According to r2SCAN+rVV10, the reaction Si-N + H2O → Si-OH + H-N of one molecule with one Si-N bond in a-SiOCN containing 11 at.% H (Si40O40N18C10H14 cell) (minimum from a search over such bonds) (remark: this method missed its lab check on reaction energies; the glass is a bond-switching model) has a reaction energy (from the free gas and the empty glass, negative if favourable) of -1.59 eV.

According to scalar-relativistic MP2, a single gas-phase pair of neutral B and Pb atoms (lowest-energy electronic solution found, classical scattering integral over the repulsive part of the pair potential, energy as ECM) (remark: not checked against measurements) has a momentum-transfer cross section (at 100 eV) of 2.88 Å², a momentum-transfer cross section (at 300 eV) of 1.66 Å² and a momentum-transfer cross section (at 1000 eV) of 0.802 Å².